DFT results

compound  system  theory  shortest bond from adsorbate N to surface Cu [Å]
py adsorbed on a clean copper (100) surface (py = pyridine)  0.99 intact molecules per nm²  rev-vdW-DF2  2.04